Computed values

formula & space group & case & method & remark & E_vac − E_VBM [eV] \\
\hline
HgCsBrI2 & P2_1/m, no. 11 & (010) surface plane, 16.8 Å thick & SCAN & - & 6.26 \\
SnSr2 & Pnma, no. 62 & (001) surface plane, 5.0 Å thick & hybrid DFT (HSE06) & - & 1.99 \\
CdHg4Te5 & Imm2 & (010) surface, 11.5 Å film & DFT (PBEsol) & - & 4.92 \\
BiF2Cl & Cmcm & (001) surface, 14.3 Å film & optB86b-vdW & - & 8.14 \\
MgCs2Cl4 & I4/mmm, no. 139 & (100) surface plane, 10.1 Å thick & N12-SX & - & 6.41 \\
Sr2ZnPBi & Cmc2_1, no. 36 & (110) surface plane, 8.5 Å thick & hybrid DFT (HSE06) & - & 2.81 \\
cesium borohydride & F-43m, no. 216 & (001) surface plane, 14.4 Å thick & DFT (r2SCAN) & - & 6.70 \\
Zr2Hf3S4Se6 & - & two-dimensional (2D) nanosheet & DFT (r2SCAN) & - & 6.15 \\
RuCs4O4 & C2/m, no. 12 & (010) surface plane, 9.9 Å thick & DFT (LDA) & - & 2.43 \\
SbAsO3 & - & neutral As on the Sb site (AsSb) in a sheet, 30-site supercell & DFT (PBEsol) & doubtful & 6.06 \\
zinc aluminum selenide & I-42m, no. 121 & (101) surface plane, 9.7 Å thick & DFT (r2SCAN) & - & 6.26 \\
InGaSSe & - & Mg substituting for Ga in a sheet, 1 in 9 & DFT (r2SCAN) & - & 6.08 \\
scheelite-type holmium orthovanadate & - & (001) surface plane, 5.5 Å thick & hybrid DFT (HSE06) & - & 8.46 \\
CdMg2Te3 & Cc, no. 9 & (010) surface plane, 20.5 Å thick & DFT (r2SCAN) & - & 5.98 \\
ordered In0.5Al0.5Se & R3m, no. 160 & (11-20) surface plane, 7.4 Å thick & DFT (PBEsol) & - & 5.33 \\
BiAuCaSe3 & P2_1/m, no. 11 & (100) surface plane, 15.1 Å thick & PBEsol+D3 & - & 4.78 \\
ReWTaS6 & - & Cl atom occupying a S lattice site (ClS) (next to 1 Re and 2 W) in a sheet, site fraction 1/30 & hybrid DFT (HSE06) & doubtful & 5.61 \\
RbLi2F3 & Immm & (100) surface, 3.8 Å film & HISS & - & 9.20 \\
LaO2 & Amm2, no. 38 & (010) surface plane, 7.4 Å thick & DFT (r2SCAN) & - & 4.11 \\
ordered MgS0.5Se0.5 & Pmmn, no. 59 & (100) surface plane, 9.4 Å thick & TPSS & - & 4.92 \\
SnFrAs & P6_3mc, no. 186 & (10-10) surface plane, 7.3 Å thick & BEEF-vdW & - & 3.05 \\
SnTl2HgI4 & C2/m, no. 12 & (010) surface plane, 9.3 Å thick & DFT (PBEsol) & - & 5.44 \\
ReMoTaSe6 & - & two-dimensional (2D) nanosheet & r2SCAN+D3(BJ) & - & 5.30 \\
SnCsSe3 & P-1, no. 2 & (100) surface plane, 5.9 Å thick & DFT (r2SCAN) & - & 4.99 \\
SrGeTeO6 & P312, no. 149 & (11-20) surface plane, 10.2 Å thick & HSE12s & - & 8.24 \\
AlRbS2 & Ama2, no. 40 & (110) surface plane, 10.5 Å thick & N12 & - & 5.17 \\
barium triselenide & Cmcm, no. 63 & (001) surface plane, 8.8 Å thick & DFT (r2SCAN) & - & 4.49 \\
Bi4Sb2S2Te7 & - & two-dimensional (2D) nanosheet & PBEsol+D3(BJ) & doubtful & 5.45 \\
Cd2MgS3 & Cmc2_1, no. 36 & (010) surface plane, 7.1 Å thick & HSE12s & - & 6.86 \\
CdLiCsO2 & P-1, no. 2 & (010) surface plane, 5.6 Å thick & DFT (r2SCAN) & - & 3.75 \\
AlIrF6 & R-3, no. 148 & (10-10) surface plane, 7.1 Å thick & hybrid DFT (HSE06) & - & 8.20 \\
lead(II) oxide & P6_3mc, no. 186 & two-dimensional (2D) nanosheet, 2-layer & hybrid DFT (HSE06) & doubtful & 4.93 \\